r2SCAN gives an O atom (bonded to 1 In and 2 Ga; 3.19 Å from the defect) at interstitial H (charge -1; as H on metal; nearest metals In at 1.8 Å, In at 2.0 Å, Ga at 3.0 Å, Ga at 3.0 Å and In at 3.1 Å) in amorphous-phase InGaZnO$_{4}$ (remark: not checked against measurements; a learned potential made the glass; usually not the lowest form at this charge; includes a lasting rearrangement of the glass; without the cell's charged background, about 0.2 eV higher per unit of positive charge; with the core hole its sign may differ) an initial-state oxygen 1s core-electron binding energy minus its mean value in the film without defects of 0.32 eV and an O 1s binding energy shift in the initial-state approximation, relative to the same atom without the defect of 0.19 eV.